First-principles data

Compound	Method	Remark	Result
the reaction MoHCp2* → MoCp2* + H* on Si-terminated tetragonal MoSi2(112)	harmonic transition-state theory on rev-vdW-DF2	this method missed its lab check on barriers	log10 of the forward rate constant in s⁻¹ (200 °C) 10.4; log10 of the forward rate constant in s⁻¹ (300 °C) 11.0; log10 of the forward rate constant in s⁻¹ (400 °C) 11.5; log10 of the backward rate constant in s⁻¹ (300 °C, per site at unit coverages) 7.2
HfCl4/HfSi(210) (Si termination, lattice parameters b < c < a)	optB88-vdW//rev-vdW-DF2	the same calculation in rev-vdW-DF2 missed its lab check	adsorption energy (negative if bound) -2.71 eV; formation energy (against Hf(s), HCl(g) and H2(g)) -8.55 eV